DFT results

We ran DFT-r2SCAN on the (001) surface plane of MnNi2 [#139] and found that its work function φ is 4.56 eV.
We ran DFT-r2SCAN on the (0001) surface plane of Zr3Tl2B4 [#164] and found that its work function φ is 4.26 eV.
When the (010) surface plane of SmRu2B2 [#70] is calculated with DFT-r2SCAN, the work function φ is 4.04 eV.
We ran DFT-r2SCAN on the (131) surface plane of ThC [#12] and found that its work function φ is 2.55 eV.
We ran DFT-r2SCAN on the (101) surface plane of HfMnP [#62] and found that its work function φ is 3.75 eV.
We ran DFT-r2SCAN on the (100) surface plane of Ba4Ni2O7 [#12] and found that its work function φ is 2.51 eV.
When the (112) surface plane of Y2Rh3AuCd2 [#115] is calculated with r2SCAN+rVV10, the work function φ is 3.96 eV.
When the (102) surface plane of Co3Ga [#123] is calculated with DFT-r2SCAN, the work function φ is 4.80 eV.